{"compound": "Si", "space_group": "Fd-3m", "system": "(111) cleavage through a layer of interstitial He, 1.95 He atoms/nm² (1 per 4 primitive surface cells), charge-neutral supercell, cleaved between atomic layers 2.36 Å apart", "method": "r2SCAN", "remark": "on a k-mesh that may miss the band edges", "computed band gap at a rigid opening of 2.2 Å [eV]": 0.46}
{"compound": "H interstitial near the interface of noncrystalline SiO2 on noncrystalline InGaZnO4 (model 2)", "system": "0.4 Å inside a-SiO2 from interface 2, coordinated by 1 O (q = +1) or 1 Zn (q = -1)", "method": "HSE06", "remark": "one site in one model; one charge is only metastable; its depth differs with its charge; this method missed its lab check; includes rebonding", "ΔQ (+1/-1) [amu^½ Å]": 14.1}
{"compound": "wurtzite AlN with substitutional Si (4.17% of cations) and substitutional C (4.17% of anions)", "system": "zero pressure, one Al46Si2C2N46 SQS", "method": "LDA", "remark": "the same calculation in r2SCAN+rVV10 missed its lab check", "piezoelectric coupling coefficient k_t^2 [%]": 7.9}
{"compound": "amorphous SiO2 with 4.1 OH per nm²", "system": "reaction O-H* + Ru(EtCp)2 → O-Ru(EtCp)* + EtCpH (Ru(EtCp)2 = bis(ethylcyclopentadienyl)ruthenium) at a full inhibitor layer of HCOOH (bound by HCOOH + OH* → CHO2* + H2O; 4.1 per nm²), less one molecule per cell,, 1.45 nm² cell", "method": "r²SCAN+rVV10", "remark": "not checked against measurements; one patch of a glass that a learned potential made; the slab has a lower form", "reaction energy to the adsorbed products, relative to the separated reactants [eV]": 1.28, "overall energy change of reaction from isolated reactants to isolated products [eV]": 1.51}
{"compound": "gaseous Al(C2H5)3", "method": "rev-vdW-DF2//r²SCAN+rVV10", "remark": "only r2SCAN+rVV10 has a lab check's verdict", "ΔE_dim per dimer, negative when the dimer is bound [eV]": -0.87}
{"compound": "amorphous In-Ga oxide (In:Ga = 3:1)", "system": "O atom (neighbours In at 2.12 Å (which has 5 O), In at 2.13 Å (5 O), In at 2.21 Å (5 O), In at 2.44 Å (6 O); 1.59 Å from the defect) at an O vacancy (charge +2; the missing O was bonded to 3 In; nearest metals In at 2.3 Å, In at 2.4 Å, In at 2.5 Å, In at 2.8 Å and Ga at 3.7 Å)", "method": "LAK ΔSCF on r²SCAN geometries", "remark": "not checked against measurements; a learned potential made the glass; without the cell's charged background, about 0.2 eV higher per unit of positive charge", "core-electron binding energy shift ΔCEBE of O 1s from the O mean in the defect-free film [eV]": 0.47}
{"compound": "amorphous In-Ga-Zn oxide (In:Ga:Zn = 1:3:2)", "system": "12 O atoms (those within 4 Å of the defect) at an O vacancy (charge +2; the missing O was bonded to 1 In, 1 Ga and 2 Zn; nearest metals In at 2.4 Å, Zn at 2.5 Å, Zn at 2.8 Å, Ga at 3.0 Å and Ga at 3.3 Å)", "method": "r2SCAN", "remark": "not checked against measurements; a learned potential made the glass; without the cell's charged background, about 0.2 eV higher per unit of positive charge", "site-averaged initial-state O 1s CLBE shift relative to the same sites without the defect [eV]": 0.17}
{"compound": "bixbyite In2O3", "system": "Mo-for-In substitution, In site with C2 symmetry, charge state +3, free-carrier scattering neglected, defect concentration 1 × 10²⁰ cm⁻³", "method": "PBEsol (partly with r²SCAN force constants) + T-matrix and Boltzmann transport", "remark": "the same calculation in r2SCAN missed its lab check on dopants that give free carriers", "κ_L (300 K, defect mass perturbation only) [W/m-K]": 12.8}
{"compound": "adsorbed atomic Cl on Ni/Si-terminated, (111)-oriented NiSi predosed with Si to a coverage of 2.6 × 10¹⁴ adatoms/cm²", "system": "slab cell with a surface area of 1.16 nm²", "method": "optB88-vdW//rev-vdW-DF2", "remark": "the same calculation in rev-vdW-DF2 missed its lab check on clean surfaces", "adsorbate binding energy (negative = attractive) [eV]": -3.49, "adsorption energy penalty vs. the clean surface (positive = weaker binding) [eV]": 0.33}
{"compound": "SiH4 adsorbed on bare anatase TiO2(001)", "system": "coverage 0.78 per nm², intact", "method": "rev-vdW-DF2//r²SCAN+rVV10", "remark": "not checked against measurements; the real surface's reconstruction is left out; at best metastable, as a reacted form is lower in r2SCAN+rVV10", "electronic adsorption energy ΔE_ads, exothermic negative [eV]": -0.92}
{"compound": "cation-anion co-doped bulk AlN in the graphite-like hexagonal phase (sheets held planar, Zn replacing 2.08% of cations and O replacing 2.08% of anions)", "system": "zero pressure, one Al47ZnN47O SQS", "method": "LDA", "remark": "not checked against measurements", "lattice constant a [Å]": 3.278, "lattice parameter c [Å]": 4.111}
{"compound": "gas-phase ligand exchange Ni(CH2CHCH2)Cp + SiH2Cl2 → NiCpCl + SiH2ClCH2CHCH2", "method": "r²SCAN-D4//ωB97X-D3(BJ)", "remark": "not checked against measurements; spin-contaminated; part of the path wasn't followed, so the barrier may be higher", "Δ‡H at 298 K (singlet PES, referenced to separated reactants) [kJ/mol]": 107.3}